Simulation summary

When Hf substituting for La in Rb3LaCl6 (R-3) (1 in 4) is calculated with HSE06 (remark: doubtful: it includes the strain energy of another functional's geometry), the energy of substitution is 3.4 eV. We ran WC on Ga substituting for Al in CrCuAl (P4/nmm) (1 in 8) (remark: doubtful: it includes the strain energy of another functional's geometry) and found that its energy of substitution is 0.3 eV. We ran r2SCAN on a S substitutional on Se (SSe) (site 1 of 2) in monoclinic palladium selenide (Pd₅Se₄) (#14) (1 out of 16) and found that its energy of substitution is -0.1 eV. When a Pd substitutional on Pt (PdPt) in hexagonal platinum boride (Pt₂B) (#194) (1 out of 16) is calculated with HSE06 (remark: doubtful: it includes the strain energy of another functional's geometry), the energy of substitution is -0.1 eV. When a Sb substitutional on Co (SbCo) in epsilon-cobalt monosilicide (1 out of 16) is calculated with r2SCAN+rVV10, the energy of substitution is 6.9 eV. When an Ag substitutional on Rh (AgRh) in cubic intermetallic FeRh₂In (#225) (1 out of 16) is calculated with r2SCAN+rVV10 (remark: doubtful: it includes the strain energy of another functional's geometry), the energy of substitution is 1.4 eV. When an Y substitutional on Cr (YCr) in cubic intermetallic TiCr₂ (#227) (1 out of 16) is calculated with HSE06, the energy of substitution is 3.3 eV. When an Al substitutional on Si (AlSi) (site 7 of 10) in orthorhombic SnGeSi₁₀ (#25) (1 out of 20) is calculated with LDA (remark: doubtful: it includes the strain energy of another functional's geometry), the energy of substitution is 0.8 eV. We ran PBEsol on a Re substitutional on Fe (ReFe) (site 1 of 2) in 6H-FeBaO₃ (1 out of 6) (remark: doubtful) and found that its energy of substitution is -2.0 eV. When P substituting for Se in ZnAl2Se4 (I41/amd) (1 in 32) is calculated with r2SCAN (remark: doubtful: it includes the strain energy of another functional's geometry), the energy of substitution is 2.3 eV. When a Ge substitutional on Bi (GeBi) in monoclinic Ba₂SrNBi (#10) (1 out of 6) is calculated with PBEsol (remark: doubtful), the energy of substitution is 1.7 eV. We ran PBEsol on an Ir substitutional on Sb (IrSb) (3-fold site) in rhombohedral Sb₄Te₃ (#166) (1 out of 16) and found that its energy of substitution is 0.8 eV. We ran MACE-MPA-0 (machine-learned potential) on an Ag substitutional on Ta (AgTa) in orthorhombic TaB (tantalum monoboride) (#63) (1 out of 14) and found that its energy of substitution is 4.1 eV. When a Ga substitutional on Mg (GaMg) (site 1 of 2) in orthorhombic magnesium molybdenum nitride (Mg₃MoN₄) (#31) (1 out of 12) is calculated with HSE06 (remark: doubtful: it includes the strain energy of another functional's geometry), the energy of substitution is 2.6 eV. When a Zn substitutional on Ga (ZnGa) (site 2 of 3) in orthorhombic intermetallic MgAg₂Ga₅ (#55) (1 out of 20) is calculated with HSE06, the energy of substitution is -0.1 eV. We ran SCAN+rVV10 on an Ag substitutional on Sc (AgSc) (15-fold site) in hexagonal scandium germanide (Sc₅Ge₃) (#193) (1 out of 20) (remark: doubtful: it includes the strain energy of another functional's geometry) and found that its energy of substitution is 1.9 eV. When Au substituting for Pt in SrPt2GaAl (I-4m2) (1 in 10) is calculated with HSE06, the energy of substitution is 1.0 eV. When a Co substitutional on Pt (CoPt) (site 3 of 5) in tetragonal intermetallic RuPt₁₂Pd₃ (#123) (1 out of 24) is calculated with PBEsol, the energy of substitution is 0.1 eV. When a Se substitutional on Si (SeSi) (site 1 of 2) in beta-B₃Si (1 out of 16) is calculated with MACE-MPA-0 (machine-learned potential), the energy of substitution is -0.3 eV. When a Zn substitutional on Ag (ZnAg) (site 3 of 4) in triclinic Ag₂TeS (#1) (1 out of 16) is calculated with PBEsol, the energy of substitution is 0.0 eV. We ran rev-vdW-DF2 on an Au substitutional on Pt (AuPt) (next to 3 Ca, 4 Pt, 3 Sn and 1 Y) in hexagonal intermetallic CaYPt₄Sn₂ (#187) (1 out of 16) (remark: doubtful: it includes the strain energy of another functional's geometry) and found that its energy of substitution is 0.2 eV. When Si substituting for Al in ZrCu4Al (F-43m) (1 in 4) is calculated with PBEsol, the energy of substitution is 0.9 eV. When V substituting for Si in hexagonal WSi2 (P6222) (1 in 18) is calculated with optB86b-vdW (remark: doubtful: it includes the strain energy of another functional's geometry), the energy of substitution is 0.8 eV. We ran HSE06 on a S substitutional on Sb (SSb) (site 2 of 4) in monoclinic Ga₄CdSb₄Se (#8) (1 out of 12) and found that its energy of substitution is 0.4 eV. We ran MACE-MPA-0 (machine-learned potential) on a Sb substitutional on W (SbW) in hexagonal Mo₂WSe₂Te₄ (#187) (1 out of 4) (remark: doubtful: it includes the strain energy of another functional's geometry) and found that its energy of substitution is 2.3 eV. We ran N12 on an As substitutional on Te (AsTe) in monoclinic francium zinc telluride (Fr₂ZnTe₂) (#15) (1 out of 12) and found that its energy of substitution is 2.0 eV. When a Pb substitutional on Ta (PbTa) (site 3 of 3) in tetragonal intermetallic Ta₅W₃ (#123) (1 out of 20) is calculated with LDA (remark: doubtful: it includes the strain energy of another functional's geometry), the energy of substitution is 2.5 eV. When a Ge substitutional on Cd (GeCd) in tetragonal magnesium cadmium zinc oxide (MgCdZn₂O₄) (#82) (1 out of 5) is calculated with MACE-MPA-0+D3(BJ) (machine-learned potential), the energy of substitution is 0.0 eV. We ran r2SCAN on a F substitutional on O (FO) (site 2 of 6) in orthorhombic niobium titanium oxide (NbTi₃O₈) (#25) (1 out of 16) and found that its energy of substitution is 0.6 eV. When a W substitutional on Nb (WNb) in Z-phase CrNbN (1 out of 8) is calculated with r2SCAN-L, the energy of substitution is 1.9 eV. We ran LDA on a Sb substitutional on Ta (SbTa) in trigonal TaSi₂ (tantalum disilicide) (#151) (1 out of 9) (remark: doubtful: it includes the strain energy of another functional's geometry) and found that its energy of substitution is 5.7 eV. When Cl substituting for S (site 2 of 6) in ScAs3S6 (P21/m) (1 in 24) is calculated with r2SCAN+D3(BJ), the energy of substitution is 0.2 eV.